Calculated properties

* AgMg2InSe4 (space group Cm, no. 8), substitutional nitrogen impurity at the selenium site, Wyckoff site 2a, (x, y, z) = (0.19, 0, 0.2), atomic chemical potentials minimizing the defect formation energy: r2SCAN+rVV10 with HSE06 band edges E_f(q = 0, EF = E_VBM) 3.54 eV, E_f(q = -1, EF = E_VBM) 3.66 eV
* alpha-quartz GeO2 (space group P3121), Si on Ge's site next to Y on Ge's site: hybrid DFT (HSE06) (remark: Si_Ge–Y_Ge can rearrange into a lower defect) (0/−1) charge transition level above the VBM 1.80 eV, (0/−1) charge transition level below the CBM 3.67 eV
* Ir2S3 (space group Pbcn, no. 60), iridium-site vacancy, under the most favorable growth conditions for the defect: r2SCAN with HSE06 band edges (remark: further charges may be stable) E_f(q = -2, EF = E_VBM) 3.94 eV, E_f(q = -3, EF = E_VBM) 4.47 eV
* Mg2(SeO3)F2 (space group Pnma), S on F's site: hybrid DFT (HSE06) (0/−1) charge transition level above the VBM 3.21 eV, (0/−1) charge transition level below the CBM 3.60 eV
* rutile SnO2, V_O migration, 2+ charge state: CCSD(T) embedded in RPA+ (remark: not checked against measurements) energy barrier of the shortest elementary jump (2.61 Å) 0.96 eV
* stillwellite-type LaGeBO5 (space group P3_1, no. 144), germanium-site vacancy: r2SCAN with HSE06 band edges (−1/−2) charge transition level above the VBM 2.31 eV, (−1/−2) charge transition level below the CBM 3.78 eV, (−2/−4) charge transition level above the VBM 2.55 eV, (−2/−4) charge transition level below the CBM 3.54 eV
* KNb3O8 (space group Cmcm), Nb vacancy: hybrid DFT (HSE06) (+3/+1) charge transition level above the VBM 0.47 eV, (+3/+1) charge transition level below the CBM 3.65 eV, (+1/0) charge transition level above the VBM 0.93 eV, (+1/0) charge transition level below the CBM 3.19 eV, (0/−1) charge transition level above the VBM 1.28 eV, (0/−1) charge transition level below the CBM 2.84 eV
* Zn2GaO2N (space group Cmc2_1, no. 36), nitrogen-site vacancy, in equilibrium with the host's decomposition products: r2SCAN with HSE06 band edges (remark: further charges may be stable) formation energy ΔEf with the Fermi level at the center of the bandgap 0.73 eV